Computed values

- Mg3Al4C4Se (space group R-3m): Meep, on r2SCAN with the gap of HSE06 metalens zone efficiency at 633 nm 70 %
- YBi15O24 (space group Pm): Meep, on r2SCAN with the gap of HSE06 metalens zone efficiency at 633 nm 54 %
- MgZn4Se5 (space group P3m1): Meep, on r2SCAN with the gap of HSE06 metalens zone efficiency at 633 nm 58 %
- LiAlWMo2O8 (space group Cmc21): Meep, on r2SCAN with the gap of HSE06 metalens zone efficiency at 633 nm 69 %